{"formula": "As4SeO", "sg": "Pc", "xc": "rev-vdW-DF2", "shortest distance from O to its first shell of neighbours [Å]": 1.726, "longest distance from O to its first shell of neighbours [Å]": 1.726}
{"formula": "W2PtAl5", "sg": "P4/mmm", "xc": "PBEsol", "volume [Å³ per atom]": 15.0}
{"formula": "Ca2HfZrO6", "sg": "P4/mmm", "xc": "MACE-MPA-0 (machine-learned potential)", "shear modulus (Hill average) [GPa]": 83.60, "Young's modulus (Hill average) [GPa]": 214.8, "elastic constant C11 [GPa]": 271.2, "elastic constant C12 [GPa]": 147.8, "elastic constant C13 [GPa]": 78.98, "elastic constant C33 [GPa]": 339.6}
{"formula": "SrMgO2", "sg": "Pnma", "xc": "PBE", "volume [Å³ per atom]": 14.2}
{"formula": "CsRbCa2Cl6", "sg": "P4/mmm", "xc": "PBE", "calculated smallest direct gap [eV]": 5.545}
{"formula": "HgCdZn2O4", "sg": "P3m1", "xc": "PBEsol", "remark": "doubtful: it includes the strain energy of another functional's geometry", "formation energy [eV per atom]": -0.98}
{"formula": "SnGeTe2", "sg": "Cm", "xc": "PW91", "volume [Å³ per atom]": 30.4}
{"formula": "TaAl5", "sg": "P6322", "xc": "r2SCAN", "formation energy [eV per atom]": -0.19}